First-principles data

## silicon vacancy close to the interface between a SiO<sub>2</sub> overlayer and 4H-SiC(1-100), on the 4H-SiC side, 5.6 Å from interface 2, site with 4 C nearest neighbors
DFT-HSE06 results
remark: one site in one model; this method missed its lab check
C-13 A<sub>iso</sub> for the atom with the most unpaired spin in the -3 charge state: 132.5 MHz